Computed values

According to DFT-r2SCAN, O₆SW (No. 148) (remark: doubtful: it includes the strain energy of another functional's geometry) has a ΔH_mix relative to WO₃ (R-3c) and SO₃ (R-3c) of -76.54 meV atom⁻¹.